First-principles data

We ran r2SCAN+rVV10 with HSE06 band edges on Li2O(111) on top of SrMg2As2(0001) and found that its VBM of the film relative to the substrate is -2.76 eV and its CBM of the film relative to the substrate is 2.05 eV. When BeTe(110) on top of Ga2Se3(010), fit 2 is calculated with r2SCAN+rVV10 with HSE06 band edges, the VBM of the film relative to the substrate is 0.581 eV and the CBM of the film relative to the substrate is 0.909 eV.